Calculated properties

[DFT (r2SCAN)] GaV3C in No. 63, at 1.5 GPa: R(589 nm) = 52.50 %, index of refraction at 589 nm = 3.418, k at 589 nm = 3.044, index of refraction at 193 nm = 1.944, k at 193 nm = 2.336
[DFT (r2SCAN)] Au2HfSSe2 in C2/m: optical transition energy (median) = 3.799 eV
[DFT (LDA)] Pt3AuY2 in No. 99 (remark: doubtful): density of states within about 0.2 eV of the Fermi energy = 0.430 states/eV per atom
[PET-MAD-S 1.6 (machine-learned potential)] BaAlSiF in P4/nmm: frequency of the lowest Γ-point optical mode (negative values denote imaginary frequencies) = 87.08 cm^-1
[EAM (force field)] Ni3Pt2Co3Fe8 in No. 38, -0.8% biaxial strain in the (100) plane: atomic volume = 11.5 Å³/atom
[hybrid DFT (HSE06)] ZnMgRu2Cr in No. 59, +2.25% biaxial strain in the (100) plane, other dimensions held: calculated energy band gap = 0.00 eV
[DFT (LDA)] Ni3CoPd2Pt2Mn4 in No. 107: density of states within about 0.4 eV of the Fermi energy = 1.279 states/eV per atom, spin polarization P close to the Fermi level = -3.61 %, largest on-site spin moment = 3.412 μB
[RPA@r2SCAN] CdPbS2 in No. 123: ΔEf = -0.64 eV per atom